Simulation summary

Calculations on ZnAs2Te in R3m (+1% biaxial strain in the (0001) plane, other dimensions held) with LDA yield an orientationally averaged effective hole mass (harmonic average) of 0.236 mₑ, an energy relative to the unstrained structure of 2.031 meV/atom and a mean in-plane stress (negative in compression) of 1.294 GPa.
Calculations on monoclinic AgKO2 in #12 with HSE06 yield a ΔEf of -0.57 eV atom⁻¹.
With PBEsol, we obtain for trigonal BrMgO6Tl in #149 (on the lattice of MgTlO6I) a DOS within ~0.2 eV of EF of 0.524 states/eV per atom, a G_VRH of 33.40 GPa, a Young's modulus (Voigt–Reuss–Hill average) of 89.04 GPa, a C11 of 175.7 GPa, a C12 of 71.18 GPa and a C13 of 44.81 GPa.
With r2SCAN, we obtain for cubic GeMnTaV in #216 (remark: doubtful: a missing or small moment may come from starting with too little spin, or none) a mass density of 10.73 g cm⁻³, an avg. NN distance rNN of 2.623 angstrom, a lattice parameter along the a axis of 6.059 angstrom and a mean distance between the tantalum site and the 8 closest atoms of 2.623 angstrom.
With LDA+SOC, we obtain for TaNb2Ni2Al7 in Cm (at 8 GPa) a DOS within ~0.4 eV of EF of 0.583 states/eV per atom.
With PET-OMat-S (machine-learned potential), we obtain for monoclinic RuSeTe in #10 a bulk modulus B0 of 115 GPa.
Calculations on tetragonal AlCoCuRu in #99 (+2.25% shear strain between [001] and [110]) with rev-vdW-DF2 yield a DOS within ~0.2 eV of EF of 1.216 states/eV per atom, a mean Fermi speed of 2.550 10⁵ m/s, a spin polarisation near the Fermi level of -35.50 % and a highest spin moment of any atom of 0.969 μ_B.
Calculations on CoPtAl2 in P1 with HISS yield a magnetic moment of 0.33 μB per atom.
Calculations on 8H-ZnS in P63mc (+2.4% biaxial strain in the (11-20) plane, other dimensions held) with HSE06 yield an avg. NN distance rNN of 2.379 angstrom, a minimum distance from Zn to its nearest neighbors of 2.378 angstrom and a longest Zn bond length in the first coordination shell of 2.398 angstrom.
With HSE06, we obtain for trigonal LiNaSe2Zn in #156 a theoretical Eg of 2.21 eV.
Calculations on half-Heusler NiSbSc in #216 with PBEsol yield a bulk modulus B0 of 116 GPa.
Calculations on rhombohedral FLuS in #166 (+1.12% shear strain between [0001] and [11-20]) with r2SCAN yield an εs of 13.5.
As measured, TaB2 (P6/mmm) has a formation enthalpy of -0.726 eV/atom. Calculations on hexagonal tantalum diboride with PBEsol yield a ΔEf of -0.70 eV atom⁻¹.
With SevenNet-0 (machine-learned potential), we obtain for Nb3PtO8 in Cm (remark: without LO-TO splitting) a maximum zone-center phonon frequency (no LO-TO splitting) of 893 cm-1.
With SevenNet-0+D3(BJ) (machine-learned potential), we obtain for triclinic C28H26Pb2 in #2 a bulk modulus B0 of 10 GPa.
Calculations on triclinic C10HgMn2O10 in #2 (at 4.5 GPa) with r2SCAN+rVV10 yield a longest O bond length in the first coordination shell of 1.147 angstrom and a relative change in volume ΔV/V0 of -15.49 %.